## a rearranged form of fluorinated monoclinic HfO2(-111), with F, after replacing 1.5 O per nm² by 2 F each, 1.31 nm² cell
RPBE//r2SCAN+rVV10 results
remark: a rebuilt layer, which a real surface needn't reach
surface-modification-induced change in vacuum level relative to the electrostatic potential at the slab center: 0.23 eV